Simulation summary

| formula | space group | method | volume per atom [Å^3/atom] |
|---|---|---|---|
| PtAl3 | P-3m1 | r2SCAN | 15.6 |